Computed values

[r2SCAN+rVV10] Ba24Th7PaSbS55 (space group Cm, No. 8): total magnetic moment per atom = 0.00 μB/atom
[r2SCAN+rVV10] Ga2AlN3 (gallium aluminum nitride) (space group Imm2, No. 44): total magnetic moment per atom = 0.00 μB/atom